First-principles data

At the rev-vdW-DF2 level, FeCl2 [C2/m] (remark: not the ground state) shows a lattice constant a of 6.214 Å, a lattice constant b of 3.444 Å, a lattice constant c of 6.131 Å, a density of 3.410 g/cm³, a mean distance to the nearest neighbour of 2.449 Å and a β of the conventional cell of 109.8 °. When FeCl2 (lawrencite, R-3m) is measured, the density is 3.1 g/cm³.
At the PBE level, Ta2CrC3 [#12] shows a net moment of 0.35 μB per atom.
At the HSE06@PBE level, a sheet of ZrSSe shows a calculated band gap of 1.51 eV.
According to PET-OMAD-S (machine-learned potential), Ta3Sb [#223] has an energy of formation of -0.15 eV per atom.